DFT results

monoclinic In4S5 (No. 6) | hybrid DFT (HSE06) | volume 33 Å³ per atom
rhombohedral CaMgGaP2 (No. 166) | r2SCAN+rVV10 | volume 21 Å³ per atom